Calculated properties

## AlSbO4 in I41md, (110) surface, ending in 2 O over AlSb, from the bulk band edges
r²SCAN results
electron affinity (EA): 6.1 eV